Li₆Bi₈O₂₂(O₂) [P-1, #2] by hybrid DFT (HSE06) => calculated E_gap 1.93 eV
GdPaO4 [R-3m] by hybrid DFT (HSE06) => calculated E_gap 4.99 eV
NaGeON [Pna2₁, #33] by hybrid DFT (HSE06) => calculated E_gap 3.68 eV
Ca₂GaO₂(BO₃) [Ima2, #46] by DFT (r2SCAN) => calculated E_gap 3.82 eV
Zr₅Ta₄C₅N₄ [I4/mmm, #139] by DFT (r2SCAN) => calculated E_gap 0.00 eV
CsAc₃Sb₂Te₂ [R-3m, #166] by hybrid DFT (HSE06) => calculated E_gap 0.91 eV
Ba₂GaTaO₆ [Fm-3m, #225] by evGW0 => calculated E_gap 6.22 eV
Ga₁₂BiAs₁₁ [P3m1, #156], start: r²SCAN by GW (G0W0@r²SCAN) => calculated E_gap 0.83 eV
LaNdGa₂O₆ [P2₁/m, #11] by hybrid DFT (HSE06) (remark: 4f levels left out) => calculated E_gap 5.49 eV
Al₂₄Ge₅TcO₄₈ [P2/m, #10] by DFT (r2SCAN) => calculated E_gap 1.59 eV
Na₂Sr₄(O₂)₅ [C2/c, #15] by hybrid DFT (HSE06) => calculated E_gap 4.70 eV
BiAlO3 [P21/c] by hybrid DFT (HSE06) => calculated E_gap 3.91 eV